First-principles data

Task: estimate the r2SCAN meta-GGA result for YScAlN3 (space group Cm) (+1% strain applied along the [010] axis).
Answer: maximum first-shell bond length around aluminum 2.205 angstrom and ⟨ε⊥⟩ -0.285 %

Q: What does DFT (PBE) give for MgGaAlO4 (space group Imma) (+2% biaxial strain in the (001) plane)?
A: The maximum first-shell bond length around aluminum is 1.981 angstrom and the strain along the (001) plane normal is -2.310 %.